Sc₂Se₂Te (Immm, #71) by vdW-DF-C09 → formation enthalpy -1.62 eV/atom
CaCu2Ge2 (I4/mmm) by LAK → formation enthalpy -0.33 eV/atom
C₅CrSi₂W₂ (P3m1, #156) by PBEsol → formation enthalpy 0.32 eV/atom
GeLi₂SiSr₂ (P4mm, #99) by PBEsol → formation enthalpy -0.37 eV/atom
LiTiNO (Pmmn) by HSE06 (remark: doubtful: it includes the strain energy of another functional's geometry) → formation enthalpy -2.14 eV/atom
chalcopyrite CdGeP₂ (I4̄2d, #122) by MS-B86bl → formation enthalpy -0.09 eV/atom [observed: formation enthalpy -97.2 kJ/mol]
Li2O (P42/mnm), started as Pnnm by RPA@r²SCAN (remark: doubtful: it includes the strain energy of another functional's geometry) → formation enthalpy -1.97 eV/atom [observed: Li2O (fluorite type, Fm-3m): formation enthalpy -142.4 kcal/mol (298 K)]
Cl₄OOsTl (C2/m, #12) by r2SCAN (remark: doubtful: it includes the strain energy of another functional's geometry) → formation enthalpy -0.93 eV/atom
Li₂PTl (Fm3̄m, #225) by MACE-MPA-0 (machine-learned potential) → formation enthalpy -0.31 eV/atom
YScAl2N4 (P4/mmm) by r2SCAN → formation enthalpy -1.35 eV/atom
V4C2PS (P-6m2) by SOGGA11 → formation enthalpy -0.92 eV/atom
LiYS2 (I-42d) by r2SCAN → formation enthalpy -1.91 eV/atom
Au₂GaHgZn (P3m1, #156) by PBEsol → formation enthalpy -0.10 eV/atom
Cu₅Y (F4̄3m, #216) by PBEsol → formation enthalpy -0.17 eV/atom
HfS₆Sn₃Te₂ (P3m1, #156) by HSE06+D3(BJ) → formation enthalpy -0.73 eV/atom
Ag₂Mo (R3̄m, #166) by LDA (remark: doubtful: it includes the strain energy of another functional's geometry) → formation enthalpy 0.38 eV/atom
Mg₂O₈Sn₃ (C2/m, #12) by PBEsol+D3(BJ) (remark: doubtful: it includes the strain energy of another functional's geometry) → formation enthalpy -2.13 eV/atom
RuPtAl2 (P4/mmm) by MACE-MPA-0 (machine-learned potential) → formation enthalpy -0.93 eV/atom
MgZr4Cu (P4/mmm) by SevenNet-l3i5 (machine-learned potential) → formation enthalpy -0.04 eV/atom
Al₂Te₄Zn (P4/nbm, #125) by LDA (remark: doubtful: it includes the strain energy of another functional's geometry) → formation enthalpy -0.10 eV/atom
Al₃CoIr₂Ti₃ (P6̄2m, #189) by LDA → formation enthalpy -0.80 eV/atom
Co₃Fe₂Ga₆Ru (C2/m, #12) by r²SCAN+rVV10 (remark: doubtful) → formation enthalpy -0.15 eV/atom
Cr₂Mo₃TiV₆ (Immm, #71) by HSE06 → formation enthalpy 0.12 eV/atom
HfZr4Cu (P4/mmm) by PET-MAD-S 1.6 (machine-learned potential) → formation enthalpy -0.03 eV/atom
As₂Bi₄SSe₃ (Cm, #8) by vdW-DF-cx (remark: doubtful: it includes the strain energy of another functional's geometry) → formation enthalpy -0.24 eV/atom
B₄TiW₃ (Pmm2, #25) by GAM → formation enthalpy -0.85 eV/atom
TlScS2 (P63/mmc) by r2SCAN → formation enthalpy -1.60 eV/atom
SrMgLaIn (P4mm) by LAK → formation enthalpy -0.36 eV/atom
Cu₂O₅Sc₂Sr₃Te₂ (I4/mmm, #139) by PBEsol → formation enthalpy -2.37 eV/atom
Ge₂O₆Zr (P3̄1m, #162) by LDA (remark: doubtful: it includes the strain energy of another functional's geometry) → formation enthalpy -2.63 eV/atom
CdSbP (C2) by HSE06 (remark: doubtful: it includes the strain energy of another functional's geometry) → formation enthalpy -0.07 eV/atom
Cu₂S₃SeSnZn (P1, #1) by r²SCAN+SOC (remark: doubtful: it includes the strain energy of another functional's geometry) → formation enthalpy -0.56 eV/atom